First-principles data

According to PBE, cubic Ga<sub>4</sub>Sb<sub>3</sub>Bi [P-43m, cubic] has a cell volume per atom of 31 Å^3/atom.
According to PBE, cubic TaAl<sub>2</sub> [Fm-3m, cubic] (on the lattice of MoAl2) (remark: doubtful) has a density of states N(E) averaged over approximately E<sub>F</sub> ± 0.2 eV of 0.992 states/eV per atom.
According to PBEsol, NiAl2O4 [Fd-3m] (-0.75% uniaxial strain along [110]) has a magnetic moment per atom of 0.3 μB/atom.
According to PET-OMat-S (machine-learned potential), PtPdTe2S2 [P2/m] has a cell volume per atom of 23 Å^3/atom.
At the PBEsol level, tetragonal ScSi<sub>2</sub>TaO<sub>8</sub> [I-4m2, tetragonal] shows a conduction-band effective mass of 1.65 m_0.
At the PBE level, Pb2ZrSnO6 [Pmm2] shows a cell volume per atom of 15 Å^3/atom.
At the PBE0@PBE level, rhombohedral ordered GaSe<sub>0.5</sub>S<sub>0.5</sub> [R3m, rhombohedral] shows a calculated energy gap of 2.4 eV.
According to PBEsol, famatinite Cu<sub>3</sub>SbS<sub>4</sub> (remark: doubtful) has a density of states N(E) averaged over approximately E<sub>F</sub> ± 0.2 eV of 0.243 states/eV per atom.
At the r2SCAN level, tetragonal HfAu<sub>2</sub> [I4/mmm, tetragonal] (at 4 GPa) shows a density of states N(E) averaged over approximately E<sub>F</sub> ± 0.2 eV of 0.459 states/eV per atom and a ⟨v<sub>F</sub>⟩ of 3.297 10⁵ m/s.
At the HSEsol level, an ultrathin sheet of Bi<sub>2</sub>ScIn<sub>3</sub>Sb<sub>2</sub>Te<sub>12</sub> shows a calculated energy gap of 0.4 eV.
At the HSE06@PBE level, Ca2NI [R-3m] (-1% uniaxial strain along [11-20]) shows a calculated min. direct gap of 3.538 eV.
At the MACE-MPA-0 (machine-learned potential) level, monoclinic Li<sub>2</sub>TaVN<sub>4</sub> [C2/m, monoclinic] shows a Voigt–Reuss–Hill shear modulus of 80.10 GPa, an E<sub>Hill</sub> of 199.8 GPa, a VRH Poisson's ratio of 0.247, a longitudinal wave speed c<sub>L</sub> in a polycrystal of 6.122 km s⁻¹, a S-wave velocity of the polycrystalline material of 3.550 km s⁻¹ and an elastic Debye temperature θ<sub>D</sub> of 547.0 K.
According to PBE, orthorhombic InSbPAs [Pmm2, orthorhombic] (-1.5% biaxial strain in the (010) plane) has an energy difference ΔE with respect to the unstrained lattice of 1.835 meV/atom and a mean biaxial stress (tension positive) of -0.848 GPa.
At the PET-MAD-S 1.6 (machine-learned potential) level, CoZr3Ni2Si3 [P3m1] (-3% biaxial strain in the (0001) plane) shows an energy difference ΔE with respect to the unstrained lattice of 15.00 meV/atom and a mean biaxial stress (tension positive) of -5.134 GPa.
At the r2SCAN+rVV10 level, rhombohedral PbSiCSn [R3m, rhombohedral] shows an a-axis length of 3.176 Å, a lattice constant c of 27.31 Å, a mass per unit volume of 7.640 g/cm³ and a nearest-neighbor distance averaged over all atoms of 2.229 Å.
At the PET-OMat-S+D3(BJ) (machine-learned potential) level, orthorhombic BaPbZr<sub>2</sub>O<sub>6</sub> [Pmm2, orthorhombic] (+1.5% biaxial strain in the (010) plane) shows an energy difference ΔE with respect to the unstrained lattice of 5.349 meV/atom and a mean biaxial stress (tension positive) of 3.596 GPa.